Calculated properties

formula & symmetry & case & theory & remark & result \\
\hline
single Al dopant replacing a host atom 4.2 Å under the Ru(0001) surface & - & - & r2SCAN+rVV10 on rescaled rev-vdW-DF2 geometries & the same calculation in rev-vdW-DF2 missed its lab check on pure metals & substitution energy E$_{sub}$ (Al on the Ru site, elemental solid reference states) -0.65 eV \\
CaCu$_{4}$Al$_{8}$ & I4/mmm, No. 139 & r2SCAN structure & HSE06 hybrid DFT & - & ρ₀λ product along a (constant mean free path approximation) 17.8 ×10⁻¹⁶ Ω m²; resistivity–mean free path product for transport along c, constant-λ approximation 20.1 ×10⁻¹⁶ Ω m²; resistivity scaling figure of merit ρλ (constant-λ approximation, from orientation-averaged σ) 18.5 ×10⁻¹⁶ Ω m² \\